When the (100) surface of Sr2CdAs2 [Cmc21] (8.8 Å film) is calculated with SevenNet-l3i5 (machine-learned potential), the surface energy per unit area is 0.71 J/m². We ran MACE-MPA-0 (machine-learned potential) on the (010) facet of monoclinic Ni₃AgSn₂Sb [No. 8] (10.3 Å thick layer) and found that its surface energy per unit area is 0.85 J/m². We ran PBEsol on the (101) surface of Ti4NbGe3 [I4/mcm] (11.3 Å film) and found that its surface energy per unit area is 1.99 J/m². We ran MEAM (force field) on the (100) facet of tetragonal MnCo₄Ni₄ [No. 139] (3.7 Å thick layer) and found that its surface energy per unit area is 1.97 J/m². When the (001) surface of La3FeC3 [Cmcm] (10.9 Å film) is calculated with PBEsol, the surface energy per unit area is 0.98 J/m². When the (010) facet of monoclinic Ba₂HgO₂Br₂ [No. 12] (8.5 Å thick layer) is calculated with HSE06, the surface energy per unit area is 0.40 J/m². We ran LDA on the (110) facet of tetragonal CoNi₂Cu [No. 123] (7.0 Å thick layer) (remark: doubtful: it includes the strain energy of another functional's geometry) and found that its surface energy per unit area is 2.73 J/m². We ran r2SCAN on the (100) facet of tetragonal RbSrSb [No. 129] (8.4 Å thick layer) and found that its surface energy per unit area is 0.42 J/m².